DFT results

In the lab, HgS (cinnabar, P3121) shows a density of 8.176 g/cm³ (298 K, artificial). Calculations on rock-salt HgS with PBEsol yield a density of 9.470 g cm⁻³, a mean NN distance of 2.732 angstrom, a lattice parameter a of 5.465 angstrom and an average distance from the Hg site to its 6 nearest neighbors of 2.732 angstrom.
With r2SCAN, we obtain for the gallium aluminum phosphide GaAlP2 (space group Cm, No. 8) (Cm-ordered, unlike-pair fraction 56%) a density of 3.233 g cm⁻³, a mean NN distance of 2.362 angstrom, a lattice parameter a of 14.33 angstrom, a lattice parameter b of 3.852 angstrom, a c of 9.205 angstrom and a β (conventional cell) of 105.8 degrees.
Calculations on Mo4SeTe7 (space group Pm, No. 6) with PBE+D3(BJ) yield a density of 7.916 g cm⁻³, a mean NN distance of 2.703 angstrom, a lattice parameter a of 6.262 angstrom, a lattice parameter b of 3.442 angstrom, a c of 13.20 angstrom and a β (conventional cell) of 92.14 degrees.
With PBE, we obtain for Al2PAs (space group C2) a density of 2.998 g cm⁻³, a mean NN distance of 2.414 angstrom, a lattice parameter a of 5.617 angstrom, a lattice parameter b of 16.84 angstrom, a c of 5.616 angstrom and a β (conventional cell) of 90.00 degrees.
Calculations on Zr2GeSiO8 (space group Cmm2, No. 35) with PBEsol yield a density of 5.373 g cm⁻³, a mean NN distance of 1.874 angstrom, a lattice parameter a of 6.435 angstrom, a lattice parameter b of 6.484 angstrom, a c of 6.091 angstrom and an average distance from the Zr site to its 6 nearest neighbors of 2.081 angstrom.
Calculations on the neodymium molybdenum telluride NdMo6Te8 (space group R-3, No. 148) with PBEsol yield a density of 8.030 g cm⁻³, a mean NN distance of 2.724 angstrom, a lattice parameter a of 9.913 angstrom, a c of 12.69 angstrom and a mean first-shell distance at the Te site of 2.781 angstrom.
Calculations on the yttrium scandium gallium oxide YScGa2O6 (space group R3, No. 146) with PBEsol yield a density of 5.458 g cm⁻³, a mean NN distance of 2.011 angstrom, a lattice parameter a of 5.268 angstrom, a c of 14.02 angstrom and an average distance from the Ga site to its 6 nearest neighbors of 2.035 angstrom.
With rVV10, we obtain for GaB3N2As2 (space group Pmm2, No. 25) a density of 3.957 g cm⁻³, a mean NN distance of 1.646 angstrom, a lattice parameter a of 3.184 angstrom, a lattice parameter b of 6.661 angstrom, a c of 5.540 angstrom and a mean first-shell distance at the As site of 1.989 angstrom.